perovskite compound LaAlO3, film orientation: (111), biaxial strain: +2%, SG: R-3c, axes: pseudocubic, a ≤ b ≤ c; DFT (LDA) (remark: the same calculation in PBEsol on the r2SCAN+rVV10 structure missed its lab check); clamped-ion permittivity ε∞,a: 4.73; optical dielectric constant along the b axis: 4.73; electronic (ion-clamped) permittivity along c: 4.73
the reaction Al(acac)I* → AlI* + acac* on Al/Rh-terminated RhAl(110), acac: acetylacetonate; harmonic transition-state theory on rev-vdW-DF2 (remark: this method missed its lab check on barriers; a pose with a barely broken bond is lower); log₁₀ of the forward rate constant kf (s⁻¹) at 200 °C: -4.7; log₁₀ of the forward rate constant kf (s⁻¹) at 300 °C: -1.6; log₁₀ of the forward rate constant kf (s⁻¹) at 400 °C: 0.6
substitutional nitrogen impurity (N_O) in amorphous InGaZnO4 prepared by melt quenching at 270 K/ps, charge +1, as N bonded to an O, with O bonded to Ga at 1.86 Å, In at 2.46 Å, and N bonded to Zn at 1.95 Å, Zn at 2.01 Å, In at 2.16 Å; DFT (r2SCAN) (remark: a learned potential made the glass); O-N bond length: 1.515 angstrom; highest harmonic LVM wavenumber of the defect in a rigid host: 796 cm⁻¹; Bader charge q_Bader of that O: -0.90 e; Bader charge q_Bader of that N: -0.84 e
gas-phase dissociation SnMeEt⁺ → SnMe⁺ + C2H5; ωB97M-V//ωB97X-D3(BJ) (remark: not checked against measurements); ΔE_diss(0 K): 1.38 eV